At the r²SCAN level, an O atom (bonded to 1 In, 1 Ga and 1 Zn; 2.75 Å from the defect) at an O vacancy holding one H (charge +1; as H on metal; the missing O was bonded to 2 In, 1 Ga and 1 Zn; nearest metals In at 2.0 Å, In at 2.1 Å, Ga at 2.7 Å, Zn at 2.9 Å and Zn at 3.0 Å) in amorphous In-Ga-Zn oxide (In:Ga:Zn = 3:2:1) (remark: not checked against measurements; a learned potential made the glass; without the cell's charged background, about 0.2 eV higher per unit of positive charge; with the core hole its sign may differ) shows an initial-state O 1s binding-energy shift (relative to its element's mean in the defect-free film) of -0.09 eV and an initial-state O 1s binding-energy shift (relative to the same atom without the defect) of -0.16 eV.
According to r²SCAN, an O atom (bonded to 1 Ga and 2 Zn; 3.16 Å from the defect) at an O vacancy (charge 0; the missing O was bonded to 1 Ga and 2 Zn; nearest metals Ga at 1.5 Å, Zn at 1.5 Å, Zn at 1.9 Å, Ga at 3.0 Å and Zn at 3.3 Å) in amorphous oxide of Ga and Zn in the atomic ratio 1:2 (remark: not checked against measurements; a learned potential made the glass; with the core hole its sign may differ) has an initial-state O 1s binding-energy shift (relative to its element's mean in the defect-free film) of -0.10 eV and an initial-state O 1s binding-energy shift (relative to the same atom without the defect) of -0.30 eV.